With r2SCAN meta-GGA, we obtain for a Ga atom (neighbours O at 1.87, 1.89 and 1.92 Å; H at 1.68 and 1.79 Å; nearest metal Ga at 3.15 Å; 1.59 Å from the defect) at an O vacancy holding two H (charge 0; as two H on metals; the missing O was bonded to 2 In and 2 Ga; nearest metals Ga at 1.6 Å, Ga at 1.9 Å, In at 2.9 Å, In at 3.4 Å and In at 3.5 Å) in a-InGaZnO (In:Ga:Zn = 3:2:1) (remark: such values missed their lab check; a learned potential made the glass; includes a lasting rearrangement of the glass) a ⁷¹Ga NMR quadrupolar coupling parameter C_Q of -9.1 MHz and an asymmetry η_Q of the quadrupole coupling tensor of 0.63. With RPBE//rev-vdW-DF2, we obtain for CO dissociation to C* + O* on Ni/Si-terminated NiSi(111) at 8.6 CO nm⁻² precoverage (periodic surface cell of 1.16 square nanometres) (remark: the barrier may be far too high, as the path may not begin at the reactant's lowest pose; the surface itself rearranges; the layer rearranges into a higher form than its reference, and a lower one may exist) a transition-state energy referenced to the vapor-phase reactant of 1.61 eV and a difference in gas-referenced transition-state energy between the covered and clean surfaces (covered − clean) of 0.90 eV. With G0W0@ωB97X-D3(BJ)//ωB97X-D3(BJ), we obtain for gaseous HfEtCl3 (name: trichloro(ethyl)hafnium) (remark: not checked against measurements) a BE of occupied level 13 (levels counted from the highest, degeneracies grouped) of 24.8 eV. Calculations on gaseous Te(iPr)Cl (name: chloro(isopropyl)tellurium) with binary-encounter-Bethe (BEB) theory on Hartree-Fock orbitals with an ωB97M-V threshold (remark: this method missed its lab check) yield a maximum total electron ionization cross section σ_max of 16.1 Å². With HSE06-D3(BJ)//r2SCAN+rVV10, we obtain for the reaction SiHCl2* → SiCl2* + H* (decomposition of an adsorbed fragment; the group's H moves to a surface Si atom that is three or more bonds from its site, and its Si atom bonds to a surface Si atom that is bonded to its site) at neighbouring atoms of two dimers in one row (Si-SiHCl2 and Si-H) on otherwise clean Si(001)-2×1 (2.36 nm² cell) (remark: r2SCAN+rVV10 missed its lab check on barriers; a lower path may exist; the reference surface isn't in its lowest form; the reference surface relaxed to a lower form) a barrier height of 1.27 eV and an E_a,rev of 1.93 eV. Calculations on the fragmentation of surface-bound SiI3OCH(CH3)2 into surface-bound CH3CH(CH3)O and SiI3 on the Si-terminated (021) plane of C49-type TiSi2 (a shortest, b longest) with r2SCAN+rVV10//rev-vdW-DF2 (remark: not checked against measurements; the surface itself rearranges; an adsorbate has partly split) yield a reaction energy for separately adsorbed reactants and products of -1.57 eV. Calculations on a Ru interstitial in rock-salt PbSe in Fm-3m, #225 with HSE06 hybrid DFT (remark: a lower state may be missing; a charge may not be stable; this method missed its lab check on levels) yield a ZPL position for electron capture by a center of charge +2 of 0.53 eV, a Franck-Condon shift d_FC for capture of an electron by a center of charge +2 of 0.40 eV, a ⟨ħω⟩ (e⁻ capture, initial q = +2) of 15 meV, a HR factor S, lower limit (e⁻ capture, charge state +2) of 27.8 and a classical nonradiative multiphonon (NMP) barrier for electron capture in charge state +2 of 0.01 eV. With HSE06 on r2SCAN geometries, we obtain for Ta-doped InGaZnO4 (R3m, 11.1% of Zn sites substituted, 1.4×10²¹ cm⁻³) (crystalline, separate Ga and Zn layers, periodic dopants (q = 0, site sym. m), undoped r2SCAN cell, w/o SOC) (remark: not checked against measurements; another form is close in energy, and other methods may prefer it; one dopant per cell can't show mixed charge states) a free-electron density normalized to the dopant density (n/N_dop) of 2. Calculations on Fe on Ga's site next to S on N's site in wurtzite GaN in P63mc (charge 0, Cs symmetry, local vibrational mode: the 3rd highest of 3, in a phonon gap) with HSE06 at r2SCAN's lattice (remark: its lab check passed, but had no case like this) yield a mode frequency (harmonic) of 396 1/cm. With LAK with a full core hole on r2SCAN geometries, we obtain for an O atom (neighbours Ga at 1.86 Å (which has 4 O), In at 2.25 Å (4 O), Zn at 2.25 Å (4 O), In at 2.29 Å (6 O); 2.45 Å from the defect) at an O vacancy (charge 0; the missing O was bonded to 1 In, 1 Ga and 1 Zn; nearest metals Ga at 1.5 Å, In at 1.7 Å, Zn at 2.0 Å, Ga at 3.1 Å and Zn at 3.5 Å) in a-InGaZnO (In:Ga:Zn = 2:1:1) (remark: such values missed their lab check; a learned potential made the glass) an E_onset(with defect) − E_onset(without defect) for the same atom's O K-edge absorption of -0.05 eV and a shift of the intensity-weighted mean energy of the O K-edge absorption vs. the same atom with the defect absent of -0.04 eV. With HSE06 hybrid DFT, we obtain for La on Hf's site next to N on O's site in monoclinic HfO2 in P21/c (charge -1, spin 1/2, on the O site with 4 Hf at a mean 2.20 Å, about C1 symmetry) (remark: this charge is never the stable one) a total spin population on the Hf atoms of -0.01 electrons, a total spin population on the La atoms of 0.05 electrons, a total spin population on the N atoms of 0.81 electrons and a total spin population on the O atoms of 0.14 electrons. With harmonic transition-state theory on r2SCAN+rVV10//rev-vdW-DF2, we obtain for the surface reaction CH3OH_ads → CH2OH_ads + H_ads on Ru(10-15) with 8.9 × 10¹⁴ cm⁻² of preadsorbed O (periodic surface cell of 1.35 square nanometres) (remark: the same calculation in rev-vdW-DF2 missed its lab check on clean surfaces' barriers; the layer rearranges into a higher form than its reference, and a lower one may exist; the search may have missed a lower arrangement of the layer) a log10 of the rate constant of the forward reaction in s⁻¹ at 200 °C of 0.5, a log10 of the rate constant of the forward reaction in s⁻¹ at 300 °C of 2.5, a log10 of the rate constant of the forward reaction in s⁻¹ at 400 °C of 3.8 and a log10 of the reverse rate constant in s⁻¹ at 300 °C, per site at unit coverages of 6.9. With r2SCAN meta-GGA, we obtain for Ti on Al's site next to Zn on Al's site in wurtzite AlN in P63mc (in its lowest form at each charge) (remark: not checked against measurements) a min eig(P_ij), elastic dipole tensor, q = +1, E_F − E_VBM = 0 (positive for expansion) of 7.1 eV, an elastic dipole P_mid (intermediate eigenvalue, positive for outward expansion of the crystal), charge +1, E_F = VBM of 8.3 eV and a P_max(q = +1, E_F = E_VBM), largest eigenvalue of the elastic dipole tensor (positive = expansion) of 8.9 eV. With transition-state theory on PBEsol with r2SCAN+rVV10's prefactor, we obtain for one Ni adatom on the Al(111) surface biaxially compressed by 3% (remark: not checked against measurements) a k_hop per path along the easiest direction (T = 25 °C) of 1.2e+11 s⁻¹. With r2SCAN meta-GGA, we obtain for a defect pair of S replacing O and N replacing O in beta-Ga2O3 in C2/m, #12 (most stable configuration of each charge state) (remark: not checked against measurements) a relaxation volume (charge state +3, electron reservoir at the VBM) of 14.1 Å³, a defect relaxation volume in charge state +3 at E_F = E_CBM of 35.7 Å³, a linear strain dependence of the formation energy under in-plane biaxial tension on (001), defect charge +3, Fermi level pinned at the valence band edge of -82 meV/% and a strain derivative of the defect formation energy under uniaxial tension along [100], charge state +3, Fermi level at the VBM of 18 meV/%. With LDA on r2SCAN+rVV10 geometries, we obtain for a freestanding ZrO2 membrane with (001) faces and 6 cation layers, derived from the polar oIII polymorph (Pca2_1) (Ps ∥ c, 1×2, 2 OH⁻ added on the face the polarization points toward and 2 H⁺ on the opposite face, 1 La for Zr with 1 F for O per 53 Å² cell, dopants in the first cation layer at the face the polarization points away from) (remark: the same calculation in r2SCAN+rVV10 missed its lab check; includes a rearrangement of a face with the dopants in the middle) a La segregation energy with respect to the middle of the slab (negative values favour segregation) of -1.502 eV per La. Calculations on P at the coincidence interface of Cu(111) with Ti(0001) (most stable interstitial site, one solute atom per 0.66 nm², matched at 4:3 surface cells, rotated by 30°, Ti strained by -0.6% and -0.6%) with r2SCAN meta-GGA (remark: not checked against measurements; an idealized interface, with no sites tried inside the Ti) yield a ΔE_seg (bulk Cu substitutional reference, negative = exothermic segregation) of -0.14 eV. With r2SCAN-D4/SMD//B3LYP-D4, we obtain for Si–N bond cleavage in Si(CH2SiH3)(OH)2-NHSiH3 (SiCN cluster model) by two HF molecules in aqueous solution (explicit solvation by 3 extra waters, 1 molar etchant in preassociated form, associative channel) (remark: this method missed its lab check; the change with temperature is unreliable; ωB97M-V's Si-N barriers are far below those from measured etch rates) a log10 of the reaction rate per bond in 1/s from the Eyring equation at 80 °C with the preassociated etchant complex at 1 M of 5.6. Calculations on the formation of ZrF3 and SiCl3F from ZrF4 and SiCl3 via gas-phase abstraction with r2SCAN-D4//ωB97X-D3(BJ) (remark: the same calculation in ωB97M-V missed its lab check on transition metals' reaction enthalpies) yield a ΔH_r(T = 298 K) of 22.9 kJ mol⁻¹. With ωB97M-V/SMD//B3LYP-D4 with no outer waters, we obtain for the aqueous conversion of [TiO(C9H7NO)(H2O)4]²⁺ (distorted octahedral, singlet, ligand bound by 1 phenolic O, protonated at ring N) to [TiO(C9H7NO)(H2O)3]²⁺ (trigonal bipyramidal, singlet, ligand bound by 1 phenolic O, protonated at ring N) (balanced by liquid water; ligand, in any protonation state: 8-hydroxyquinolinate) (remark: not checked against measurements) a standard Gibbs energy difference (products − reactants) at 25 °C of 2.1 kJ mol⁻¹. With r2SCAN meta-GGA, we obtain for cleavage through a sheet of Te on Ir sites in the (111) plane of Ir in Fm-3m (3.91 Te per nm² or 1 per 4 primitive cells of the plane, neutral cell, cut between atomic planes 2.22 Å apart) an ideal work of separation (rigid, fully separated) of 3.770 J m⁻². Calculations on a struck In lattice atom in cubic In1 P1 in F-43m, #216 (PKA bonded to 4 P, 144-atom supercell, 0 K, recoil along [0.34 0.92 -1], 49° from the direction to a bonded neighbor, impact parameter 1.0 Å relative to the In atom 4.0 Å ahead) with r2SCAN molecular dynamics yield a peak displacement of the struck atom (6.91 eV recoil) of 2.43 Å, a peak displacement of the struck atom (8.29 eV recoil) of 2.68 Å, a peak displacement of the struck atom (9.95 eV recoil) of 2.99 Å, a peak displacement of the struck atom (11.9 eV recoil) of 3.47 Å, a peak displacement of the struck atom (13.1 eV recoil) of 3.99 Å and a peak displacement of the struck atom (14.3 eV recoil) of 5.40 Å. With B2GP-PLYP-D3(BJ)//ωB97X-D3(BJ), we obtain for the gas-phase dissociative electron attachment e⁻ + CoCp(NMe3) → Co(NMe3)⁻ (as loosely held pieces) + Cp (remark: not checked against measurements) a 0 K thermochemical threshold energy of 3.49 eV. With PBEsol ΔSCF on HSE06 geometries, we obtain for an added F atom (bonded to 1 Ga at 2.12 Å, 1 Zn at 2.14 Å and 1 In at 2.20 Å; 3.5 Å into the amorphous InGaZnO4 from the interface) at an O vacancy with added F (charge +1; 3.5 Å into the amorphous InGaZnO4 from the interface) in a stack of atomistic model 2 of the all-amorphous SiO2-on-InGaZnO4 stack (remark: atoms' shifts narrowly missed their lab check; one small model of the interface) a F 1s BE vs. amorphous InGaZnO4 VBM (calibrated to one measured line) of 684.32 eV.